Computed values

At the ωB97X-D3(BJ) level, an intermediate in the gas-phase ligand-exchange reaction RhCl(CO)₂ + GeH₄ → RhH(CO)₂ + GeH₃Cl (singlet, whose only reacting bonds are the old Rh-Cl and the new Rh-H) shows a Rh-Cl distance (bond that the reaction breaks) of 2.33 Å, a Rh-Cl Mayer bond order (bond that the reaction breaks) of 0.89, a Ge-H distance (bond that the reaction breaks) of 2.12 Å, a Ge-H Mayer bond order (bond that the reaction breaks) of 0.16, a Rh-H distance (bond that the reaction forms) of 1.56 Å and a Rh-H Mayer bond order (bond that the reaction forms) of 0.78.

At the ωB97X-D3(BJ) level, an intermediate of the gas-phase ligand exchange RhCl(PF3)2 + Al(C2H5)3 → Rh(C2H5)(PF3)2 + Al(C2H5)2Cl (singlet, with both the old and the new bonds) shows a Rh-Cl distance (bond that the reaction breaks) of 2.41 Å, a Rh-Cl Mayer bond order (bond that the reaction breaks) of 0.55, a Al-C distance (bond that the reaction breaks) of 2.31 Å, a Al-C Mayer bond order (bond that the reaction breaks) of 0.34, a Rh-C distance (bond that the reaction forms) of 2.19 Å and a Rh-C Mayer bond order (bond that the reaction forms) of 0.62.

At the ωB97X-D3(BJ) level, gas-phase ligand exchange between Rh(C₂H₅)Cl₂ and Zn(C₂H₅)₂ to form Rh(C₂H₅)₂Cl and Zn(C₂H₅)Cl (remark: a ground state's spin is unsure) shows a Rh-Cl distance (reacting bond in the first reactant) of 2.20 Å, a Rh-Cl Mayer bond order (reacting bond in the first reactant) of 0.96 and a Hirshfeld charge on the Rh in the first reactant of 0.39 e.

According to ωB97X-D3(BJ), the transition state for protolytic elimination of HCl from RhCl₃ + HN(CH₃)₂ to form Rh(N(CH₃)₂)Cl₂ in the gas phase (triplet path) has a Rh-Cl distance (breaking bond) of 2.68 Å, a Rh-Cl Mayer bond order (breaking bond) of 0.42, a H-N distance (breaking bond) of 1.69 Å, a H-N Mayer bond order (breaking bond) of 0.11, a Rh-N distance (forming bond) of 1.93 Å and a Rh-N Mayer bond order (forming bond) of 0.93.

At the ωB97X-D3(BJ) level, the gas-phase protolysis RhClF5 + HCl → RhCl2F4 + HF (remark: a species has a lower, rearranged form) shows a Rh-Cl distance (new bond in the first product) of 2.32 Å, a Rh-Cl Mayer bond order (new bond in the first product) of 0.71 and a Hirshfeld charge on the Rh in the first product of 0.81 e.